Computed values

amorphous SiO2 surface with 4.1 OH nm⁻², etch step (*O)3Si(OH) + HCl(g) → (*O)3SiCl + H2O(g) (HCl replacing OH), 1.45 nm² cell, Si site starting with 1.59, 1.61, 1.64 and 1.65 Å bonds to O / r²SCAN+rVV10 (remark: one patch of a glass that a learned potential made; one site of one small amorphous model; the surface is metastable, as it has a lower form) / ZPE(TS) − ZPE(adsorbed state): 0.08 eV / ZPE correction to the transition-state energy (vs. separated reactants): 0.13 eV / ΔZPE_ads (before reaction): 0.06 eV / zero-point energy correction to the reaction energy, from separated reactants to separated products: 0.03 eV
Si(100)-(2×1) surface with every surface dimer terminated by one Cl per atom, etch step (*Si)2(*SiCl)Si• + C2F6(g) → (*Si)2(*SiCl)SiF + CF3(CF2)(g) (the dangling bond taking F from C2F6), cell area 1.18 nm² / r²SCAN+rVV10 / ZPE(TS) − ZPE(adsorbed state): -0.07 eV / ZPE correction to the transition-state energy (vs. separated reactants): -0.05 eV / ΔZPE_ads (before reaction): 0.01 eV / zero-point energy correction to the reaction energy, from separated reactants to separated products: -0.05 eV